DFT results

## MnCuAs [Pnma]
DFT (r2SCAN) results
4p-projected electron count per As site in the occupied bands: 4.4
band center ε_4p − E_VBM of occupied As states: -4.48 eV

## AlPSe4 [I222, #23]
r2SCAN+rVV10 results
3p-projected electron count per Al site in the occupied bands: 1.6
3p-projected electron count per P site in the occupied bands: 2.9
4p-projected electron count per Se site in the occupied bands: 4.4
band center ε_4p − E_VBM of occupied Se states: -2.39 eV

## CaGeO8P2 [C2/m, #12]
DFT (r2SCAN) results
4s-projected electron count per Ge site in the occupied bands: 0.6
band center ε_4s − E_VBM of occupied Ge states: -9.78 eV
4p-projected electron count per Ge site in the occupied bands: 1.0
band center ε_4p − E_VBM of occupied Ge states: -6.78 eV
3p-projected electron count per P site in the occupied bands: 1.1
band center ε_3p − E_VBM of occupied P states: -5.35 eV

## Ba3InO9Pt2 [P63/mmc, #194]
DFT (r2SCAN) results
5p-projected electron count per In site in the occupied bands: 0.7
occupied In 5p band centre relative to EF: -4.59 eV
2p-projected electron count per O site in the occupied bands: 5.1
occupied O 2p band centre relative to EF: -2.88 eV